Simulation summary

According to rev-vdW-DF2, the formation of CH3CH2O* and H* from CH3CH2OH* on the Mo(110) slab with Cp preadsorbed at a surface density of 2.3 nm⁻² (slab area 1.75 × 10⁻¹⁴ cm² per cell) (remark: this method missed its lab check on clean surfaces' barriers; the clean surface's cell may differ in width) has a difference in gas-referenced transition-state energy between the covered and clean surfaces (covered − clean) of 0.21 eV.
At the rev-vdW-DF2 level, the reaction Ir(C2H4)2(acac)* → Ir(CH3C(O)CC(CH3)O)(C2H4)2* + H* on Ir(111) precovered with 6.2 CH3 per nm² (1.61 nm² cell, acac: acetylacetonate) (remark: this method missed its lab check on clean surfaces' barriers; it binds differently on the clean surface) shows a difference in gas-referenced transition-state energy between the covered and clean surfaces (covered − clean) of 2.44 eV.